Calculated properties

r2SCAN+rVV10 gives initially bare amorphous HfO2, after replacing 5.0 O per nm² by 2 Br each (1.20 nm² cell) (remark: a rebuilt layer, which a real surface needn't reach; one patch of a glass that a learned potential made) a mean Bader charge (added Br bonded to 2 Hf) of -0.64 e and a mean Br-Hf bond length (added Br bonded to 2 Hf) of 2.763 Å.

r2SCAN+rVV10 predicts that EtNH2 adsorbed on bare Cu(111) (coverage 1.14 × 10¹⁴ cm⁻², molecular state) has a deformation energy of the surface of 0.09 eV, a deformation energy of the adsorbate of 0.03 eV, an interaction energy of the deformed adsorbate and surface of -1.16 eV and a nonlocal dispersion term of the adsorption energy of -0.31 eV.

HSE06 on r2SCAN+rVV10 geometries gives layered hexagonal (held flat) Al0.67Sc0.33N with La on 8.33% of the cation sites (clamped to the wurtzite phase's (0001) plane at +2% biaxial strain, one quasi-random Al28Sc16La4N48 cell) (remark: not checked against measurements) an energy relative to the wurtzite film of 191.4 meV per formula unit.

r2SCAN predicts that the Ti_Ir + C_i defect complex in cubic iridium (Ir) (space group Fm-3m) (108-atom host supercell) (remark: not checked against measurements; the interaction reaches far, so further shells and periodic images may matter) has a binding energy (of the most stable configuration found, positive if they attract) of 0.311 eV.

r2SCAN + T-matrix and Boltzmann transport gives the Si interstitial in zinc-blende boron monophosphide (BTE-RTA, T = 300 K, q = +2, n_def = 1e20 cm⁻³, carrier-phonon scattering not included) (remark: this method missed its lab check on dopants that give free carriers) a phonon frequency (below which 50% of the heat is carried) of 3.3 THz and a phonon mean free path (below which 50% of the heat is carried) of 1100 nm.

HSE06-D3(BJ)//r2SCAN+rVV10 gives the etch step (*Ge)GeI3 → *GeI + GeI2(g) (GeI2 leaving) on hydrogen-terminated germanium (111) with one Ge-H bond per top-layer atom (computational cell spanning 1.25 nm² in the surface plane) (remark: r2SCAN+rVV10 missed its lab check on desorption) a reaction energy (to the separated products) of 1.27 eV and a desorption energy of the gaseous product of 0.91 eV.

r2SCAN on r2SCAN+rVV10 geometries gives the reaction Si-N + HF → Si-F + H-N of one molecule with one Si-N bond in amorphous Si52N56H16 (a model of Si-rich SiN:H at 13 at.% H concentration) (site-averaged over 3 representative bonds) (remark: the same calculation in r2SCAN+rVV10 missed its lab check on reaction energies; the glass is a bond-switching model; many such bonds gave no path; at some sites the attacked bond doesn't fully break) a reaction energy (from the free gas and the empty glass, negative if favourable) of 0.72 eV.

LDA gives scandium-doped wurtzite ZnO (4.17% of the cation sites) with 2.08% compensating cation vacancies (0 GPa, one Zn45Sc2O48 quasirandom supercell, lowest of the unconstrained ferroelectric switching paths found, 48 formula units) (remark: not checked against measurements) a switching barrier of 53.5 meV per formula unit.

r2SCAN predicts that an O atom (bonded to 1 In, 1 Ga and 2 Zn at 1.90 to 2.38 Å) in amorphous InGaZnO_x (In/Ga/Zn molar ratio 2/1/3) (undefected host, quenched structure no. 2) (remark: such values missed their lab check; a learned potential made the glass) has a quadrupole coupling C_Q of ¹⁷O of -2.92 MHz and a field-gradient asymmetry η of 0.60.

r2SCAN+rVV10 predicts that the removal of one surface atom as H2O(g) on initially bare m-ZrO2(-111) after adsorption of 3.0 HCl/nm² (simulation cell with a 1.33 nm² cross-section parallel to the surface) (remark: not checked against measurements; an upper bound) has a removal energy (at the easiest site found, with any ligands taken from the surface) of 2.04 eV.

r2SCAN + T-matrix and Boltzmann transport predicts that a H atom occupying an O lattice site in corundum-type gallium sesquioxide (+1 charge state, excluding phonon scattering by free carriers, isotropic average) (remark: this method missed its lab check on dopants that give free carriers; the defect's scattering is probably a little low) has a lattice thermal conductivity at 300 K (1e17 defects/cm³) of 16.3 W/(m K), a lattice thermal conductivity at 300 K (1e18 defects/cm³) of 16.3 W/(m K), a lattice thermal conductivity at 300 K (1e19 defects/cm³) of 16.2 W/(m K), a lattice thermal conductivity at 300 K (1e20 defects/cm³) of 15.3 W/(m K) and a lattice thermal conductivity at 300 K (1e21 defects/cm³) of 11.0 W/(m K).

r2SCAN-D4//ωB97M-V predicts that the gas-phase reaction NbI5 + NH3 → NbI4(NH2) + HI (remark: not checked against measurements; the saddle lies below the separated products; the barrier from the reactants' complex may be much higher) has an activation enthalpy at 298 K (one step, from separated reactants) of 26.7 kJ/mol.

r2SCAN + T-matrix and Boltzmann transport predicts that the Li interstitial in rhombohedral IGZO (ZnInGaO4) (space group R3m) (ordered host, defect charge +1, defect density 1E20/cm³, carrier scattering of phonons omitted, direction-averaged) (remark: this method missed its lab check on dopants that give free carriers; the defect's scattering is probably a little low; the real, disordered material conducts heat much less well) has a lattice thermal conductivity at 300 K (with only the defect's force-constant change, as if it had no mass) of 21.7 W/(m K).

scalar-relativistic r2SCAN predicts that a pair of neutral Be and Os atoms in vacuum (interaction energy as a fraction of the bare internuclear repulsion, lowest state identified) (remark: not checked against measurements) has a screening function (0.15 Å apart) of 0.304, a screening function (0.2 Å apart) of 0.224, a screening function (0.25 Å apart) of 0.170, a screening function (0.3 Å apart) of 0.134, a screening function (0.35 Å apart) of 0.106 and a screening function (0.4 Å apart) of 0.0847.

PBEsol gives a 4-atom Sb cluster on Ti(0001) (lowest heaped or upright form) (remark: the program warned about an electronic state; the slab's magnetism may be an artefact) a shortest Sb-Sb distance within the cluster of 2.65 Å, a shortest distance to a surface Ti atom of 2.71 Å, a net Hirshfeld spin moment on the cluster of 0.0 μB and an adhesion energy against the free cluster frozen in this shape (positive if bound) of 7.68 eV.

r2SCAN+rVV10 predicts that wz-ZnO ((0001) growth plane, -2% biaxial strain) (remark: not checked against measurements) has a lattice constant a of 3.161 Å and a lattice constant c of 5.304 Å.

optB88-vdW//rev-vdW-DF2 predicts that the reaction Mo(NH2)Br4* → Mo(NH2)Br3* + Br* on Mo/N-terminated β-Mo2N(001) (remark: the same calculation in rev-vdW-DF2 missed its lab check) has an activation barrier from the adsorbed reactant of 0.10 eV.

transition-state theory on r2SCAN+rVV10 gives the reaction O-[C5H13O2Si]* + MoCl5 → O-MoCl4* + [C5H13O2Si]Cl at a full inhibitor layer of trimethoxy(propyl)silane (bound by Si(nPr)(OMe)3 + H* → SiC5H13O2* + CH4O; 2.8 per nm²), less one molecule per cell, on a-SiO2 with a surface OH coverage of 4.1 per nm² (cell footprint 1.45 nm², gas pressure set to 10 Pa) (remark: not checked against measurements; one patch of a glass that a learned potential made; the slab has a lower form; with estimated vibrations) a log10 of the net rate per site in s⁻¹, ignoring competing reactions (250 °C) of -14.1, a log10 of the net rate per site in s⁻¹, ignoring competing reactions (400 °C) of -11.2 and a log10 of the net rate per site in s⁻¹, ignoring competing reactions (550 °C) of -9.3.

LAK + Landauer transport predicts that the C11b MoSi2(110)/TiN(111)/C11b MoSi2(110) junction with 7 atomic layers of N-terminated rock-salt TiN (bottom-to-top order, 3:7:3 commensurate interface supercell (surface cells per layer), max. strain 0.8%, layer-to-layer twist of close-packed rows 19°, then 19°) (remark: the same calculation in r2SCAN missed its lab check on sharp joins of pure metals; an idealized interface; sensitive to the cell, as the crystal has few channels) has a specific resistance of 16.7 fΩ m², a mean electron reflection probability of 63.7 % and a Landauer conductance per area of 0.03818 ×10¹⁵ S/m².

rev-vdW-DF2 on r2SCAN+rVV10 geometries gives one Ir adatom on a free-standing one-layer h-BN sheet with a single B vacancy whose 3 rim atoms are O in place of the host atoms (remark: not checked against measurements) a barrier to pass through the sheet from where it lands of 1.82 eV.

ωB97M-V//ωB97X-D3(BJ) predicts that the gas-phase dissociative electron attachment e⁻ + ZrF4(NHMe2) → ZrF4⁻ + HNMe2 (remark: not checked against measurements) has a thermochemical threshold energy at 0 K of 0.59 eV.

LDA predicts that rutile TiO2 with 1 Zr for Ti in 8 formula units ((001) film at +2% biaxial strain, space group C2, the ideal rutile cell's axes a ≤ b) (remark: the same calculation in PBEsol on the r2SCAN+rVV10 structure missed its lab check) has an optical permittivity along a of 6.61, an optical permittivity along b of 6.61 and an optical permittivity along c of 8.16.

RPBE on rescaled r2SCAN geometries predicts that an isolated 0.35 nm thick (10-10) slab of hexagonal vanadium disilicide (VSi2) (space group P6_222) (5-layer slab, Si-terminated on both sides, outermost Si–Si interlayer spacing 0.64 Å before relaxation) (remark: not checked against measurements) has an excess energy over the bulk crystal (0 K, surplus atoms referred to diamond Si) of 0.678 eV/atom and an excess energy per nominal surface area (0 K, surplus atoms referred to diamond Si) of 1.48 J/m².

transition-state theory on rev-vdW-DF2 with r2SCAN+rVV10's prefactor gives a single As adatom on bare InAs(110) (remark: the same calculation in r2SCAN+rVV10 missed its lab check on barriers; probably depends on the cell's size) a rate per path of hopping in the easiest direction (25 °C) of 74 s⁻¹, a rate per path of hopping in the easiest direction (100 °C) of 10000 s⁻¹, a rate per path of hopping in the easiest direction (250 °C) of 2.9e+06 s⁻¹ and a rate per path of hopping in the easiest direction (400 °C) of 6.6e+07 s⁻¹.